First-principles data

PBEsol on r²SCAN+rVV10 geometries gives a Pca2_1 Hf0.5Zr0.5O2 (111) slab in vacuum (6 cation layers) (polar axis c, Hf and Zr in alternate planes, with 1 × (OH⁻ added on the positive face and H⁺ added on the negative face), doped with 1 Sr for Hf and 1 O vacancy per 45 Å² cell, dopants in the middle layers) (remark: not checked against measurements; the doped film is only metastable; includes a rearrangement of a face) a dissolution energy of rocksalt SrO with displaced host cations forming monoclinic HfO2 of 0.873 eV per Sr.